Simulation summary

Calculations on MnFeSc2O6 [P21/m] with r2SCAN+U yield a spin-spiral stabilization energy relative to the most stable collinear configuration of 10.1 meV per magnetic atom, a twist rate of the spin spiral of 379 ° per nm, a real-space periodicity of the spiral magnetic order of 10 angstrom and a departure from collinearity between the closest mutually rotated neighbouring moments in the spiral of 63 °.
Calculations on Fe5Ga3 [I4/mmm] with DFT (r2SCAN) yield a spin-spiral stabilization energy relative to the most stable collinear configuration of 0.0 meV per magnetic atom, a twist rate of the spin spiral of 0 ° per nm, a departure from collinearity between the closest mutually rotated neighbouring moments in the spiral of 0.00 ° and a portion of the energy cost of twisting the magnetic order offset by frustrated couplings of 55 %.
With r2SCAN+U, we obtain for FeAlO3 [Pna2_1] a spin-spiral stabilization energy relative to the most stable collinear configuration of 0.0 meV per magnetic atom, a departure from collinearity between the closest mutually rotated neighbouring moments in the spiral of 0.00 ° and a twist rate of the spin spiral of 0 ° per nm.
Calculations on LiMnP [Pbam] with DFT (r2SCAN) yield a spin-spiral stabilization energy relative to the most stable collinear configuration of 6.8 meV per magnetic atom and a departure from collinearity between the closest mutually rotated neighbouring moments in the spiral of 65 °.
With r2SCAN+U, we obtain for Cu3Co9O16 [Cm] a spin-spiral stabilization energy relative to the most stable collinear configuration of 1.3 meV per magnetic atom, a twist rate of the spin spiral of 265 ° per nm and a real-space periodicity of the spiral magnetic order of 14 angstrom.
With r2SCAN+U, we obtain for Na5MnOF5 [R3m] a spin-spiral stabilization energy relative to the most stable collinear configuration of 12.6 meV per magnetic atom, a twist rate of the spin spiral of 369 ° per nm, a real-space periodicity of the spiral magnetic order of 10 angstrom and a departure from collinearity between the closest mutually rotated neighbouring moments in the spiral of 60 °.
Calculations on Sr2RhO5 [Pna2_1] with DFT (r2SCAN) yield a spin-spiral stabilization energy relative to the most stable collinear configuration of 1.6 meV per magnetic atom, a twist rate of the spin spiral of 205 ° per nm, a real-space periodicity of the spiral magnetic order of 18 angstrom and a departure from collinearity between the closest mutually rotated neighbouring moments in the spiral of 78 °.
With r2SCAN+U, we obtain for NaFe4In5Mo6O32 [P1] a spin-spiral stabilization energy relative to the most stable collinear configuration of 2.5 meV per magnetic atom, a twist rate of the spin spiral of 201 ° per nm, a real-space periodicity of the spiral magnetic order of 18 angstrom and a departure from collinearity between the closest mutually rotated neighbouring moments in the spiral of 81 °.
With r2SCAN+U, we obtain for orthorhombic CaVO3 [Pnma] a spin-spiral stabilization energy relative to the most stable collinear configuration of 0.0 meV per magnetic atom, a portion of the energy cost of twisting the magnetic order offset by frustrated couplings of 15 %, a departure from collinearity between the closest mutually rotated neighbouring moments in the spiral of 0.00 ° and a twist rate of the spin spiral of 0 ° per nm.
Calculations on Li2WTcO6 [R3] with r2SCAN+U yield a spin-spiral stabilization energy relative to the most stable collinear configuration of 0.0 meV per magnetic atom, a twist rate of the spin spiral of 0 ° per nm, a departure from collinearity between the closest mutually rotated neighbouring moments in the spiral of 0.00 ° and a portion of the energy cost of twisting the magnetic order offset by frustrated couplings of 35 %.
Calculations on Cu2FeRh3O7 [R3m] with r2SCAN+U yield a spin-spiral stabilization energy relative to the most stable collinear configuration of 16.8 meV per magnetic atom, a twist rate of the spin spiral of 384 ° per nm, a real-space periodicity of the spiral magnetic order of 9 angstrom and a departure from collinearity between the closest mutually rotated neighbouring moments in the spiral of 61 °.
Calculations on La5GdO8 [P3m1] with DFT (r2SCAN) yield a spin-spiral stabilization energy relative to the most stable collinear configuration of 0.0 meV per magnetic atom, a twist rate of the spin spiral of 0 ° per nm, a departure from collinearity between the closest mutually rotated neighbouring moments in the spiral of 0.00 ° and a portion of the energy cost of twisting the magnetic order offset by frustrated couplings of 55 %.
Calculations on Y4Cu2MnFeO10 [Pm] with r2SCAN+U yield a spin-spiral stabilization energy relative to the most stable collinear configuration of 1.7 meV per magnetic atom, a twist rate of the spin spiral of 376 ° per nm, a real-space periodicity of the spiral magnetic order of 10 angstrom and a departure from collinearity between the closest mutually rotated neighbouring moments in the spiral of 66 °.
Calculations on FeInO3 [P6_3/mmc] with r2SCAN+U yield a spin-spiral stabilization energy relative to the most stable collinear configuration of 12.1 meV per magnetic atom, a twist rate of the spin spiral of 721 ° per nm, a real-space periodicity of the spiral magnetic order of 5 angstrom and a departure from collinearity between the closest mutually rotated neighbouring moments in the spiral of 60 °.
Calculations on Li2NiAlCrO5 [R3m] with r2SCAN+U yield a spin-spiral stabilization energy relative to the most stable collinear configuration of 0.0 meV per magnetic atom, a twist rate of the spin spiral of 0 ° per nm and a departure from collinearity between the closest mutually rotated neighbouring moments in the spiral of 0.00 °.
With DFT (r2SCAN), we obtain for La2GdO4 [P-3m1] a spin-spiral stabilization energy relative to the most stable collinear configuration of 0.0 meV per magnetic atom, a twist rate of the spin spiral of 0 ° per nm, a departure from collinearity between the closest mutually rotated neighbouring moments in the spiral of 0.00 ° and a portion of the energy cost of twisting the magnetic order offset by frustrated couplings of 30 %.
With DFT (r2SCAN), we obtain for Hf10MnSb5 [I422] a spin-spiral stabilization energy relative to the most stable collinear configuration of 0.0 meV per magnetic atom, a departure from collinearity between the closest mutually rotated neighbouring moments in the spiral of 0.00 ° and a twist rate of the spin spiral of 0 ° per nm.
With r2SCAN+U, we obtain for Na3Cu3O4 [C2/m] a spin-spiral stabilization energy relative to the most stable collinear configuration of 1.6 meV per magnetic atom, a real-space periodicity of the spiral magnetic order of 15 angstrom, a departure from collinearity between the closest mutually rotated neighbouring moments in the spiral of 69 ° and a twist rate of the spin spiral of 238 ° per nm.
Calculations on K2Fe2VO5(PO4) [C2/m] with r2SCAN+U yield a spin-spiral stabilization energy relative to the most stable collinear configuration of 0.0 meV per magnetic atom, a twist rate of the spin spiral of 0 ° per nm and a departure from collinearity between the closest mutually rotated neighbouring moments in the spiral of 0.00 °.
Calculations on ScTiOsO6 [P4_2nm] with r2SCAN+U yield a spin-spiral stabilization energy relative to the most stable collinear configuration of 0.0 meV per magnetic atom, a portion of the energy cost of twisting the magnetic order offset by frustrated couplings of 50 %, a departure from collinearity between the closest mutually rotated neighbouring moments in the spiral of 0.00 ° and a twist rate of the spin spiral of 0 ° per nm.
Calculations on Re2TcO6 [P-31m] with DFT (r2SCAN) yield a spin-spiral stabilization energy relative to the most stable collinear configuration of 0.0 meV per magnetic atom, a twist rate of the spin spiral of 0 ° per nm, a departure from collinearity between the closest mutually rotated neighbouring moments in the spiral of 0.00 ° and a portion of the energy cost of twisting the magnetic order offset by frustrated couplings of 100 %.
With DFT (r2SCAN), we obtain for CaMgMnN2 [P3m1] a spin-spiral stabilization energy relative to the most stable collinear configuration of 20.2 meV per magnetic atom, a twist rate of the spin spiral of 747 ° per nm, a real-space periodicity of the spiral magnetic order of 5 angstrom and a departure from collinearity between the closest mutually rotated neighbouring moments in the spiral of 60 °.
Calculations on MgV3O8 [P2_1/c] with r2SCAN+U yield a spin-spiral stabilization energy relative to the most stable collinear configuration of 0.0 meV per magnetic atom, a departure from collinearity between the closest mutually rotated neighbouring moments in the spiral of 0.00 ° and a twist rate of the spin spiral of 0 ° per nm.
Calculations on SnV3O8 [P1] with r2SCAN+U yield a spin-spiral stabilization energy relative to the most stable collinear configuration of 0.0 meV per magnetic atom, a portion of the energy cost of twisting the magnetic order offset by frustrated couplings of 0.00 %, a departure from collinearity between the closest mutually rotated neighbouring moments in the spiral of 0.00 ° and a twist rate of the spin spiral of 0 ° per nm.
With r2SCAN+U, we obtain for Cu5FeSc2Ga3AlO13 [P3m1] a spin-spiral stabilization energy relative to the most stable collinear configuration of 23.4 meV per magnetic atom, a twist rate of the spin spiral of 779 ° per nm, a real-space periodicity of the spiral magnetic order of 5 angstrom and a departure from collinearity between the closest mutually rotated neighbouring moments in the spiral of 60 °.
With r2SCAN+U+rVV10, we obtain for MnFe3In4O12 [Pmma] a spin-spiral stabilization energy relative to the most stable collinear configuration of 5.4 meV per magnetic atom, a twist rate of the spin spiral of 224 ° per nm, a real-space periodicity of the spiral magnetic order of 16 angstrom and a departure from collinearity between the closest mutually rotated neighbouring moments in the spiral of 75 °.
With r2SCAN+U, we obtain for LaCu2O4 [C2/c] a spin-spiral stabilization energy relative to the most stable collinear configuration of 0.0 meV per magnetic atom, a portion of the energy cost of twisting the magnetic order offset by frustrated couplings of 25 %, a departure from collinearity between the closest mutually rotated neighbouring moments in the spiral of 0.00 ° and a twist rate of the spin spiral of 0 ° per nm.
Calculations on Sr3Ti2ReO9 [P-3m1] with r2SCAN+U yield a spin-spiral stabilization energy relative to the most stable collinear configuration of 10.4 meV per magnetic atom, a twist rate of the spin spiral of 432 ° per nm, a real-space periodicity of the spiral magnetic order of 8 angstrom and a departure from collinearity between the closest mutually rotated neighbouring moments in the spiral of 60 °.
Calculations on Fe2RhAl3 [C2/m] with DFT (r2SCAN) yield a spin-spiral stabilization energy relative to the most stable collinear configuration of 0.0 meV per magnetic atom, a twist rate of the spin spiral of 0 ° per nm and a departure from collinearity between the closest mutually rotated neighbouring moments in the spiral of 0.00 °.
Calculations on BaNi(SeO3)2 [R-3] with r2SCAN+U yield a spin-spiral stabilization energy relative to the most stable collinear configuration of 0.6 meV per magnetic atom, a twist rate of the spin spiral of 228 ° per nm, a real-space periodicity of the spiral magnetic order of 16 angstrom and a departure from collinearity between the closest mutually rotated neighbouring moments in the spiral of 60 °.
With DFT (r2SCAN), we obtain for ZnCoFe2V2O10 [Pmn2_1] a spin-spiral stabilization energy relative to the most stable collinear configuration of 3.5 meV per magnetic atom, a twist rate of the spin spiral of 492 ° per nm, a real-space periodicity of the spiral magnetic order of 7 angstrom and a departure from collinearity between the closest mutually rotated neighbouring moments in the spiral of 70 °.
Calculations on La6Gd2O11 [P63/mmc] with DFT (r2SCAN) yield a spin-spiral stabilization energy relative to the most stable collinear configuration of 5.5 meV per magnetic atom, a twist rate of the spin spiral of 615 ° per nm, a real-space periodicity of the spiral magnetic order of 6 angstrom and a departure from collinearity between the closest mutually rotated neighbouring moments in the spiral of 60 °.